DFT results

At the HSE06@PBE level, a sheet of In2Sb2Se3Te3 [Cm] (1 layer) shows an E<sub>vac</sub> − E<sub>VBM</sub> of 5.67 eV.

As measured, F2Sr (Fm-3m) has an ionisation energy of 10.96 eV (printed as work function, counted from valence band top). According to DFT (PBE), cubic F<sub>2</sub>Sr(111) (10.0 Å thin film) has an E<sub>vac</sub> − E<sub>VBM</sub> of 7.69 eV.

According to DFT (PBE), the (110) surface of zinc-blende SiGe [F-43m] (9.8 Å film, hydrogen-capped) has an E<sub>vac</sub> − E<sub>VBM</sub> of 4.59 eV.

At the HSEsol level, a neutral Cd monovacancy in a sheet of cadmium chloride (CdCl<sub>2</sub>) (in-plane strain ε<sub>xx</sub> = ε<sub>yy</sub> = +0.8%, 36 atoms per cell) shows an E<sub>vac</sub> − E<sub>VBM</sub> of 8.78 eV.

According to DFT (PBEsol), Si on the B site in a sheet of BN (x_Si = 6.25%) has an E<sub>vac</sub> − E<sub>VBM</sub> of 4.52 eV.

At the RPBE level, the (110) facet of cadmium zinc telluride (Cd<sub>2</sub>ZnTe<sub>3</sub>) [Cmc2<sub>1</sub>, no. 36] (4.4 Å thin film) shows an E<sub>vac</sub> − E<sub>VBM</sub> of 5.45 eV.

At the revPBE+D3(BJ) level, the (100) surface of KAg2AsO4 [I-42m] (8.8 Å film) shows an E<sub>vac</sub> − E<sub>VBM</sub> of 5.20 eV.

At the DFT (PBE) level, the (110) facet of tantalum oxide (Ta<sub>2</sub>O<sub>5</sub>) [Cmmm, no. 65] (11.1 Å thin film) shows an E<sub>vac</sub> − E<sub>VBM</sub> of 6.47 eV.